DFT results

r2SCAN gives a Zn atom (bonded to 4 O; 3.51 Å from the defect) at an O vacancy holding one H (charge +1; as H on metal; the missing O was bonded to 1 Ga and 3 Zn; nearest metals Ga at 1.8 Å, Zn at 2.1 Å, Zn at 2.6 Å, Zn at 2.8 Å and Ga at 3.2 Å) in a-Ga-Zn-O (cation ratio Ga:Zn = 1:5) (remark: not checked against measurements; a learned potential made the glass; without the cell's charged background, about 0.2 eV higher per unit of positive charge; with the core hole its sign may differ) an initial-state Zn 1s binding-energy shift (relative to its element's mean in the defect-free film) of 0.22 eV and an initial-state Zn 1s binding-energy shift (relative to the same atom without the defect) of 0.30 eV.